[ωB97X-D3(BJ)] the reactant complex of the gas-phase ligand exchange Rh(acac)(cod) + AlCl3 → Rh(cod)Cl + Al(acac)Cl2, singlet; acac: acetylacetonate, cod: 1,5-cyclooctadiene: Al-O bond distance (bond that forms during the reaction) = 1.83 Å, aluminum-oxygen bond order from Mayer analysis for the bond that the reaction forms = 0.64